Computed values

Cs₂AgBiCl₆ double perovskite (space group Fm3̄m) (based on the r²SCAN-rVV10 crystal structure) was studied in G₀W₀@PBE, where its calculated minimum direct band gap equals 4.43 eV.
Within DFT (r2SCAN), BaCo₄Sb₁₂ skutterudite is found to have a Curie temperature TC of 244 K, a mean-field transition temperature TMF of 272 K, a Weiss temperature θW of 272 K and a bandwidth of the spin-wave dispersion of 369 meV.